First-principles data

W2VS3Se3 in #8 was studied in DFT (LDA), where its DOS within ~0.2 eV of E_F equals 0.393 states/eV per atom.

TaPt4S6Se4 in #156 was studied in r2SCAN+rVV10 (remark: doubtful: two programs disagree under rev-vdW-DF2), where its c equals 27.43 Å.

Within DFT-PBEsol, Sc2Ru3Co in #166 (+1% strain applied along the [0001] axis) is found to have an average transverse strain of -0.265 %.

NaBa2Fe2N3 in #15 was studied in DFT-HSE06, where its magnetization M equals 0.0 μB/atom.

Within rev-vdW-DF2, CF4 in #36 (remark: doubtful) is found to have a hole effective mass (harmonic mean over directions) of 8.104 m0.

Within DFT-HSE06, HfPdCoGa in F-43m is found to have a single-crystal elastic constant C44 of 95.63 GPa, a maximum local spin moment of 1.867 μ_B, a Poisson's ratio from the Hill-averaged bulk and shear moduli of 0.323, a longitudinal acoustic velocity (polycrystalline average) of 4.639 km/s, a polycrystalline transverse sound velocity of 2.373 km/s and a Debye temperature (elastic) of 317.9 K.

Within PET-OMat-S (machine-learned potential), Ga3PBiSb in #156 is found to have an incompressibility of 46 GPa.

Within DFT-r2SCAN, CrIn2Se2S2 in #74 (without spin polarization) is found to have a DOS within ~0.4 eV of E_F of 0.809 states/eV per atom and an energy relative to the FM-initialized state of 1894 meV per Cr atom.